Formula & Case & Method & Remark & Result \\
\hline
In$_2$O$_3$(111) (bixbyite, clean surface) & surface O atom (bonded to In, and to C of the adsorbate; 1.0 Å above the adsorbate-free surface's top heavy atom) beside intact adsorbed HCOOH, coverage 0.56 × 10¹⁴ cm⁻² & PBEsol ΔSCF on r²SCAN+rVV10 geometries & at best metastable, as a reacted form is lower; a bond of the surface opens & O 1s BE (vs. E$_{vac}$ of the adsorbate-free surface, one-point calibration to experiment) 535.64 eV; ΔBE(O 1s) vs. the substrate peak 0.53 eV \\
amorphous HfO$_2$ with a surface OH density of 6.7 nm⁻² & surface O atom (bonded to 2 H and Hf; donating an H bond to O; 0.1 Å below the adsorbate-free surface's top heavy atom) beside reacted SiMeCl3 (split into CH3Cl2Si (on O) and Cl (on Hf)), coverage 0.84 × 10¹⁴ cm⁻² & r²SCAN ΔSCF on r²SCAN+rVV10 geometries & its lab check passed, but had no case like this; one small patch, and a learned potential made the glass; other products may be lower & O 1s BE (vs. E$_{vac}$ of the adsorbate-free surface, one-point calibration to experiment) 538.75 eV; ΔBE(O 1s) vs. the substrate peak 4.40 eV; initial-state component of the O 1s binding energy shift with respect to the substrate line 2.46 eV; ΔBE_final(O 1s) vs. substrate peak 1.94 eV \\
hydroxylated wurtzite ZnO(0001) with a bridging OH density of 5.6 × 10¹⁴ cm⁻² & surface O atom (bonded to 2 Zn, and to Ga of the adsorbate; 0.1 Å above the adsorbate-free surface's top heavy atom) beside the adsorbed product of the step O-H* + O-GaMe2* → (O)2GaMe* + CH4 (earlier: GaMe3 binds at O-H and loses Me as CH4), coverage 0.92 × 10¹⁴ cm⁻² & PBEsol ΔSCF on r²SCAN+rVV10 geometries & its lab check passed, but had no case like this; the slab has an unscreened polarization field; the slab's own field lowers the top's lines by roughly 0.2 eV against the substrate's; the product may have lower forms & O 1s BE (vs. E$_{vac}$ of the adsorbate-free surface, one-point calibration to experiment) 532.68 eV; ΔBE(O 1s) vs. the substrate peak -0.84 eV \\
fluorinated bixbyite Y$_2$O$_3$(111) surface (3.1 bridging F/nm²) & O atom (in C2H3O2; bonded to C, and to 2 Y of the surface) of reacted acetic acid (split into C2H3O2 (on Y) and H (on O)), coverage 0.52 × 10¹⁴ cm⁻² & PBEsol ΔSCF on r²SCAN+rVV10 geometries & its lab check passed, but had no case like this; other products may be lower & O 1s BE (vs. E$_{vac}$ of the adsorbate-free surface, one-point calibration to experiment) 536.69 eV; ΔBE(O 1s) vs. the substrate peak 2.47 eV \\
bare θ-TaN(0001), ending in Ta & O atom (bonded to 3 Ta of the surface; one of 2 alike) of reacted MoO2Cl2 (split into ClMo (on Ta), 2 × O (on Ta) and Cl (on Ta)), coverage 1.12 × 10¹⁴ cm⁻² & r²SCAN ΔSCF on r²SCAN+rVV10 geometries & its lab check passed, but had no case like this; the surface is metastable, as it has a lower form; other products may be lower & O 1s BE (vs. E$_F$, one-point calibration to experiment) 530.38 eV \\
hydroxylated m-ZrO$_2$($\bar{1}$11) termination (per nm²: 2.3 terminal OH, 2.3 μ-OH, 2.3 H$_2$O) & surface O atom (bonded to Zr, and to Si of the adsorbate; accepting an H bond from O; 0.3 Å below the adsorbate-free surface's top heavy atom) beside the adsorbed product of the step O-H* + SiH3(NiPr2) → O-SiH3* + HNiPr2, coverage 0.75 × 10¹⁴ cm⁻² & r²SCAN ΔSCF on r²SCAN+rVV10 geometries & its lab check passed, but had no case like this; the product may have lower forms & O 1s BE (vs. E$_{vac}$ of the adsorbate-free surface, one-point calibration to experiment) 535.52 eV; ΔBE(O 1s) vs. the substrate peak 1.02 eV; initial-state component of the O 1s binding energy shift with respect to the substrate line 0.12 eV; ΔBE_final(O 1s) vs. substrate peak 0.90 eV \\
clean Si$_{0.5}$Ge$_{0.5}$(100)-p(2×2) with buckled dimers & O atom (bonded to 2 Si and Ge of the surface) of reacted O2 (split into O (on Si) and O (on Ge and Si)), coverage 0.82 × 10¹⁴ cm⁻² & HSE06 ΔSCF on r²SCAN+rVV10 geometries & one random arrangement of the alloy; other products may be lower & O 1s BE (vs. E$_{vac}$ of the adsorbate-free surface, one-point calibration to experiment) 536.48 eV \\
Ir(111) slab with a p(2×2) array of O adatoms in threefold fcc positions (¼ monolayer) & O atom (bonded to C, and to 2 Ir of the surface) of intact adsorbed HCHO, coverage 0.98 × 10¹⁴ cm⁻² & RPBE ΔSCF on r²SCAN+rVV10 geometries & at best metastable, as a reacted form is lower & O 1s BE (vs. E$_F$, one-point calibration to experiment) 530.58 eV \\
bare Rh(111) slab & O atom (in CO; bonded to C; O-C 1.18 Å) of reacted Cr(CO)6 (split into C4CrO4 (on Rh) and 2 × CO (on Rh)), coverage 1.01 × 10¹⁴ cm⁻² & RPBE ΔSCF on r²SCAN+rVV10 geometries & its lab check passed, but had no case like this; other products may be lower & O 1s BE (vs. E$_F$, one-point calibration to experiment) 530.38 eV \\
bare Ru(0001) slab & O atom (bonded to C and Ru; O-C 1.25 Å, O-Ru 2.11 Å) of intact adsorbed Ru(acac)3, coverage 0.63 × 10¹⁴ cm⁻² & PBEsol ΔSCF on r²SCAN+rVV10 geometries & its lab check passed, but had no case like this; partly dissociated, with a bond stretched by over 18% & O 1s BE (vs. E$_F$, one-point calibration to experiment) 531.06 eV \\
amorphous Ta2O5 with 4.7 OH per nm² & O atom (bonded to H and C, and to Ta of the surface) of intact adsorbed MeOH, coverage 0.79 per nm² & PBEsol ΔSCF on r²SCAN+rVV10 geometries & its lab check passed, but had no case like this; one small patch, and a learned potential made the glass; the surface is metastable, as it has a lower form & O 1s BE (vs. E$_{vac}$ of the adsorbate-free surface, one-point calibration to experiment) 538.79 eV; ΔBE(O 1s) vs. the substrate peak 3.44 eV \\
α-cristobalite SiO2(101) with 4.9 single silanols per nm² & surface O atom (bonded to H and Si, and to Hf of the adsorbate; level with the adsorbate-free surface's top heavy atom) beside the adsorbed product of the step O-Hf(OEt)3* → O-HfH(OEt)2* + MeCH=O (earlier: Hf(OEt)4 monomer binds at O-H and loses OEt as EtOH), coverage 0.61 per nm² & HSE06 ΔSCF on r²SCAN+rVV10 geometries & its lab check passed, but had no case like this; the product may have lower forms & O 1s BE (vs. E$_{vac}$ of the adsorbate-free surface, one-point calibration to experiment) 539.26 eV; ΔBE(O 1s) vs. the substrate peak 1.31 eV \\